First-principles data

Compound, Symmetry, Case, Theory, Workfunction [eV]
tetragonal Pt₅Al, #123, "(110) face, d_slab = 9.8 Å", rev-vdW-DF2, 5.60
orthorhombic BaSr₂Pd, #63, "(001) face, d_slab = 10.4 Å", HSE12s, 2.47
hexagonal V₄N₂PAs, #187, "(112̄0) face, d_slab = 4.5 Å", DFT (PBEsol), 4.38
monoclinic Ti₃Ni₂Si₄, #12, "(001) face, d_slab = 20.4 Å", r2SCAN+rVV10, 3.93
CrPd₂O₆, -, two-dimensional crystal, r2SCAN meta-GGA, 7.73
hexagonal Ni₅Cu, #187, "(112̄0) face, d_slab = 7.4 Å", GAM, 4.25
tetragonal MgSc₄Zr, #123, "(110) face, d_slab = 11.3 Å", DFT (PBEsol), 3.22
VP4, -, "(001) film, about 8 Å thick", DFT-LDA, 5.27
monoclinic Sr₅Ga₂, #15, "(001) face, d_slab = 8.1 Å", DFT (PBEsol), 2.77
monoclinic WGeAs, #12, "(010) face, d_slab = 8.1 Å", r2SCAN meta-GGA, 4.86
tetragonal YRh₂B₂C, #139, "(100) face, d_slab = 3.7 Å", DFT (PBEsol), 4.28
La₄GeSb, -, "slab model of the (001) surface, slab thickness of about 9 Å, surface indexed in the ordered cell", vdW-DF3-opt2, 3.74